Calculated properties

TiCrMnC (P4/mmm) by r2SCAN meta-GGA => volume 12.0 A^3/atom
Ti2V11Al3 (Pm-3m) by r2SCAN meta-GGA => volume 14.7 A^3/atom